Zr2Ti3N5 (C2/m), +2% uniaxial strain along [001]
functional: GGA-PBEsol
volume: 10 Å³/atom